{"compound": "Mg2CdO3", "space_group": "P-3m1", "method": "strained cells' levels (r2SCAN, without spin-orbit coupling)", "electron DP constant [eV]": 4.1}
{"compound": "Ag2CuTaTe4", "space_group": "P-42m", "method": "HSE06", "theoretical E_g (direct) [eV]": 2.23}
{"compound": "uranium trisilicide (USi3)", "space_group": "Pm-3m", "method": "r2SCAN", "bulk modulus [GPa]": 122}
{"compound": "chalcopyrite-type BeSiP2", "method": "AMSET without the carriers' screening of phonons (r2SCAN's bands fitted to HSE06's, with spin-orbit coupling)", "relative contribution of polar optical phonons to hole scattering in the pure crystal at 600 K [%]": 75, "AMSET p-type PF_best/PF_worst at 600 K and the optimal doping for the best axis": 1.0, "AMSET best-axis power factor S²σ at optimal hole doping at 600 K [μW/(cm K²)]": 62.5, "AMSET electrical conductivity at 600 K for a hole concentration of 10¹⁹ cm⁻³ [S/cm]": 93, "AMSET carrier mobility at a p-type doping level of 10¹⁹ cm⁻³ and T = 600 K [cm²/(V s)]": 58}